Calculated properties

tetragonal Bi2AuCa [I4/mmm, tetragonal]; PET-OMAD-S (machine-learned potential); incompressibility 53 GPa
CdSiSb2, (110) surface slab, thickness ≈ 9 Å, indices referred to the ordered cell, As substituted for the outermost Sb; DFT-PBEsol; theoretical band gap 0.4 eV
TlCl [Fm-3m], (001) surface, 15.8 Å film; DFT-PBEsol; theoretical Eg^dir 2.287 eV [experimental value: bulk TlCl (Pm-3m): smallest direct gap 3.42 eV]
hexagonal AlRhU [P-62m, hexagonal], Ir at the Rh position (next to 6 Al and 3 U), 1 out of 9; DFT-PBEsol; a 6.714 angstrom; c 4.135 angstrom; average bond length at the dopant site (9 nearest neighbors) 2.692 angstrom; lattice volume change on a per-atom basis 0.130 %
tetragonal CoTi4(100) surface [I4/m, tetragonal], 10.5 Å thick film; DFT-PBEsol; density of electronic states g(E) within roughly 0.2 eV on either side of the Fermi level 1.278 states/eV per atom
monoclinic MnMgF4(001) surface [C2/c, monoclinic], 5.5 Å thick film; HISS (remark: doubtful: it includes the strain energy of another functional's geometry); surface energy 0.7 J/m²
orthorhombic Y2Ba2TeSe3H2 [Fmmm, orthorhombic]; SG4; harmonic mean of the directional hole effective masses 0.318 m_e; ΔH_mix relative to BaYSe2H (P4/mmm) and BaYTe2H (P4/mmm) 12.34 meV atom⁻¹
tetragonal AlBa3O5 [I4/mcm, tetragonal], Pb at the Al position, 1 out of 8; r²SCAN+SOC; density of electronic states g(E) within roughly 0.4 eV on either side of the Fermi level 0.757 states/eV per atom
Ta3In [Pm-3n], Mg substituting for In, 1 in 8; DFT-r2SCAN; density of electronic states g(E) within roughly 0.4 eV on either side of the Fermi level 1.169 states/eV per atom
rhombohedral Al4CoIr2 [R-3m, rhombohedral]; DFT-PBEsol; minimum optical phonon frequency ω_min at the Γ point (imaginary modes negative) 73.79 cm^-1
tetragonal Sn2Ta [I4/mcm, tetragonal]; DFT-r2SCAN; density of electronic states g(E) within roughly 0.4 eV on either side of the Fermi level 0.510 states/eV per atom
rhombohedral TlAsF6(11-20) surface [R-3, rhombohedral], 11.3 Å thick film; DFT-r2SCAN; surface energy 0.1 J/m²